[HSE12s] WC-type WN, Se replacing N, 1 in 18 (remark: doubtful: the cells may differ in a second way, such as a distortion that only some of them made, so their differences needn't come from the stated change): near-Fermi-level density of states (DOS, window half-width ≈ 0.4 eV) = 0.353 states/eV per atom
[HISS] PdCuSn4 (Fmmm), neutral Sn antisite on the Pd site, 24-atom cell (remark: doubtful): near-Fermi-level density of states (DOS, window half-width ≈ 0.4 eV) = 0.335 states/eV per atom
[HISS] Y4PdGa12 (Im-3m), neutral N interstitial defect, 34-atom cell: near-Fermi-level density of states (DOS, window half-width ≈ 0.4 eV) = 0.209 states/eV per atom
[DFT-PBEsol] LaScRhSi2 (I-4m2), neutral Rh-on-Sc antisite, 25-atom cell: near-Fermi-level density of states (DOS, window half-width ≈ 0.4 eV) = 0.440 states/eV per atom